Computed values

trigonal Pb2TiS3Se3 (P3m1, No. 156) by rVV10 → density of states within about 0.2 eV of the Fermi energy 0.447 states/eV per atom
orthorhombic Ni2CuAl3 (Cmmm, No. 65) by r2SCAN+rVV10 → density of states within about 0.2 eV of the Fermi energy 0.257 states/eV per atom
Ta2PtPd (Cmmm) by r2SCAN → density of states within about 0.2 eV of the Fermi energy 0.612 states/eV per atom, average band velocity magnitude at EF 5.644 10⁵ m/s, ħω_p (directional average) 6.235 eV, bulk resistivity × MFP, directional mean 8.276 10⁻¹⁶ Ω m²
tetragonal TaZnAl (P4/nmm, No. 129), on the lattice of TaAuAl by WC → density of states within about 0.2 eV of the Fermi energy 0.494 states/eV per atom
tetragonal Ta2Sn (I4/mmm, No. 139) by PBEsol → density of states within about 0.2 eV of the Fermi energy 0.453 states/eV per atom, average band velocity magnitude at EF 5.020 10⁵ m/s, G_VRH 90.45 GPa, VRH Young's modulus 232.2 GPa, elastic stiffness c11 262.9 GPa, elastic stiffness c12 149.8 GPa
Mo5PtAl2 (P-4m2), on the lattice of Mo5CuAl2 by LDA → density of states within about 0.2 eV of the Fermi energy 0.751 states/eV per atom
trigonal Hf2WS3Te3 (P3m1, No. 156) by LDA → density of states within about 0.2 eV of the Fermi energy 0.332 states/eV per atom
trigonal ZrPt2SSe5 (P3m1, No. 156), +2.25% uniaxial strain along [0001] by optB88-vdW → density of states within about 0.2 eV of the Fermi energy 0.105 states/eV per atom, E_strained − E_unstrained 0.895 meV/atom, tension-positive uniaxial stress 0.558 GPa
rhombohedral Sn2Ge5Pb (R3m, No. 160) by MS-B86bl → density of states within about 0.2 eV of the Fermi energy 0.133 states/eV per atom
monoclinic BiIn2SbTe6 (Cm, No. 8), +2.25% shear strain between [100] and [010] by OFR2 (remark: doubtful: the k-mesh, or the interpolation on it, may be too coarse) → density of states within about 0.2 eV of the Fermi energy 0.096 states/eV per atom
tetragonal CuZn3 (I4/mmm, No. 139) by r2SCAN → density of states within about 0.2 eV of the Fermi energy 0.220 states/eV per atom, average band velocity magnitude at EF 11.69 10⁵ m/s, ħω_p (directional average) 9.051 eV, basal-plane Drude plasma energy ħω_p 9.195 eV, unscreened plasma frequency along c 8.757 eV, bulk resistivity × MFP, directional mean 8.789 10⁻¹⁶ Ω m²
Ba2IrO4 (I4/mmm), +1% biaxial strain in the (110) plane by HSE06 → density of states within about 0.2 eV of the Fermi energy 0.399 states/eV per atom, E_strained − E_unstrained 1.943 meV/atom, mean in-plane stress (negative in compression) 1.995 GPa
1T-VTe2 (P-3m1), +6.75% shear strain between [1-100] and [11-20] by LDA → density of states within about 0.2 eV of the Fermi energy 0.884 states/eV per atom, average band velocity magnitude at EF 2.405 10⁵ m/s, spin polarization near the Fermi level 19.73 %, largest on-site spin moment 0.806 Bohr magnetons, E_strained − E_unstrained 13.74 meV/atom, shear component of the stress tensor 2.616 GPa
trigonal Pd2Tl3 (P-3m1, No. 164) by HSE06 → density of states within about 0.2 eV of the Fermi energy 0.253 states/eV per atom
orthorhombic La2TaNb3Ir4 (C222, No. 21) by optB86b-vdW → density of states within about 0.2 eV of the Fermi energy 0.652 states/eV per atom
orthorhombic YNiB2 (Amm2, No. 38), +1.5% uniaxial strain along [100] by LDA → density of states within about 0.2 eV of the Fermi energy 0.642 states/eV per atom, average band velocity magnitude at EF 2.584 10⁵ m/s
orthorhombic NbCrCo (Imma, No. 74) by optB88-vdW → density of states within about 0.2 eV of the Fermi energy 1.393 states/eV per atom
Cu6InAl (P-6m2) by r2SCAN → density of states within about 0.2 eV of the Fermi energy 0.308 states/eV per atom
HfSnS2Te2 (P3m1) by LDA → density of states within about 0.2 eV of the Fermi energy 0.229 states/eV per atom
cubic TiCuZnAl (F-43m, No. 216) by HSE03+SOC → density of states within about 0.2 eV of the Fermi energy 0.385 states/eV per atom, average band velocity magnitude at EF 4.396 10⁵ m/s
monoclinic Mo2Ru2CN (Pm, No. 6) by PBEsol → density of states within about 0.2 eV of the Fermi energy 0.556 states/eV per atom, G_VRH 139.6 GPa, VRH Young's modulus 366.4 GPa, ħω_p (directional average) 3.300 eV, bulk resistivity × MFP, directional mean 16.22 10⁻¹⁶ Ω m², VRH Poisson's ratio 0.312
V5Mo3 (Pmm2) by HSE06 → density of states within about 0.2 eV of the Fermi energy 0.856 states/eV per atom
hexagonal MnGeN2 (P6_3/mmc, No. 194), on the lattice of CoGeN2 by PBEsol+SOC → density of states within about 0.2 eV of the Fermi energy 0.432 states/eV per atom, largest on-site spin moment 2.331 Bohr magnetons, magnitude of the largest atomic orbital magnetic moment 0.012 Bohr magnetons [measured: unstrained MnGeN2 (phase not stated): ordered moment 4.8 μB (for Mn, 4.2 K)]
tetragonal Ta2CoRu5 (I4/mmm, No. 139), at 1.5 GPa by r2SCAN+SOC → density of states within about 0.2 eV of the Fermi energy 1.045 states/eV per atom
orthorhombic Nb2TiMo (Cmm2, No. 35) by HISS → density of states within about 0.2 eV of the Fermi energy 0.992 states/eV per atom, average band velocity magnitude at EF 3.679 10⁵ m/s
tetragonal Zr3HfCu2 (P4/mmm, No. 123) by r2SCAN → density of states within about 0.2 eV of the Fermi energy 1.056 states/eV per atom, ħω_p (directional average) 3.442 eV, basal-plane Drude plasma energy ħω_p 3.619 eV, unscreened plasma frequency along c 3.057 eV, bulk resistivity × MFP, directional mean 13.98 10⁻¹⁶ Ω m², in-plane ρλ product 11.82 10⁻¹⁶ Ω m²
tetragonal Mg3CuAg2 (P4/mmm, No. 123) by r2SCAN+SOC → density of states within about 0.2 eV of the Fermi energy 0.300 states/eV per atom
Nb5Mo (Cmmm), -1.2% uniaxial strain along [010] by r2SCAN → density of states within about 0.2 eV of the Fermi energy 1.218 states/eV per atom, E_strained − E_unstrained -0.030 meV/atom, tension-positive uniaxial stress -0.086 GPa
hexagonal Ba2LiAuAs2 (P-6m2, No. 187) by HSE06 → density of states within about 0.2 eV of the Fermi energy 0.018 states/eV per atom
trigonal GaAl3As4 (P-3m1, No. 164) by r2SCAN → density of states within about 0.2 eV of the Fermi energy 0.254 states/eV per atom
tetragonal MgPt6Ga (P4/mmm, No. 123) by HSE03+SOC → density of states within about 0.2 eV of the Fermi energy 0.575 states/eV per atom
Rb (Fddd) by HSE06 → density of states within about 0.2 eV of the Fermi energy 0.836 states/eV per atom, average band velocity magnitude at EF 6.968 10⁵ m/s